crystal & symmetry & case & theory & remark & result & lab value \\
\hline
ZnGaPS & No. 160 & - & HSE06 hybrid DFT & - & minimum direct CB1–CB2 splitting near the CBM (HSE06, up to 5 eV) 0.23 eV & - \\
HfSn2O6 & P42/mnm & temperature: 300 & Boltzmann equation in the hybrid HSE06 & - & orientationally averaged κph at room temperature from the BTE with HSE06 force constants 25.41 W/m·K; phonon thermal conductivity κph at room temperature in the direction of poorest heat conduction, calculated with HSE06 23.8 W/m·K; κL,max/κL,min at room temperature (HSE06, BTE) 1.20; average phonon broadening relative to mode frequency at room temperature from the BTE with the HSE06 hybrid functional 0.95 %; off-diagonal fraction κOD/κL at room temperature from phonon Boltzmann transport at the HSE06 level 1.45 % & - \\
aluminum oxide & No. 55 & - & r2SCAN meta-GGA & - & density ρ 2.81 g/cm^3; atomization energy per atom 6.38 eV/atom & Al2O3 (R-3c): density = 3.98 g/cm³ (ceramic, sintered); Al2O3 (phase not stated): cohesive energy = 3076 kJ/mol (298.15 K, enthalpy of atomisation at 298 K) \\
(NOF₂)(BF₄) & No. 1 & - & r2SCAN+rVV10 & - & formation enthalpy -1.68 eV/atom & - \\
LiZrSe₂ & No. 141 & (1 0 0) surface & r2SCAN meta-GGA & - & E_surf 0.45 J m⁻² & - \\
LiTl₂CrF₆ & No. 166 & - & r2SCAN meta-GGA & the magnetic order is undecided & net magnetization 0.30 μ_B/atom & - \\
ScWC₂ & No. 194 & - & r2SCAN, from the optical spectrum & - & Drude plasma frequency 4.26 eV & - \\
GeSb₂B₆N₆Te & No. 143 & - & rev-vdW-DF2 & - & net magnetization 0.00 μ_B/atom & - \\
Bi2Se2S & Pnma & - & HSE06+D3 & - & computed band gap 1.39 eV & - \\
LiPd₂ & No. 166 & - & r2SCAN meta-GGA & - & density ρ 8.59 g/cm^3; energy relative to the most stable decomposition products 85 meV atom⁻¹; atomization energy per atom 3.51 eV/atom; N(EF) 0.56 per eV per atom & - \\
TiFeCo4Si2 & P4/mmm & - & r2SCAN meta-GGA & - & G 122 GPa; elastic modulus 310 GPa & - \\
Ba₂Pb₂ZrO₆ & No. 148 & - & r2SCAN with independent particles and HSE06's gap, where absorption reaches 1 per μm & by direct transitions alone, 0.47 eV above the indirect gap & photon energy at α = 1 × 10⁴ cm⁻¹ 3.56 eV & - \\
tetragonal yttrium disilicide & - & - & r2SCAN meta-GGA & - & G 20 GPa; elastic modulus 56 GPa & - \\
TiTaN2 & P63/mmc & - & r2SCAN meta-GGA & - & density ρ 10.59 g/cm^3; energy relative to the most stable decomposition products 70 meV atom⁻¹; atomization energy per atom 7.14 eV/atom; N(EF) 0.46 per eV per atom & - \\
V₂GeC MAX phase & - & - & r2SCAN meta-GGA & - & density ρ 6.60 g/cm^3; energy relative to the most stable decomposition products -20 meV atom⁻¹; atomization energy per atom 5.75 eV/atom; N(EF) 0.62 per eV per atom & density = 6.49 g/cm³ (theoretical density from lattice parameters) \\
MgPtSi & Pnma & - & r2SCAN meta-GGA & - & G 37 GPa; elastic modulus 102 GPa & - \\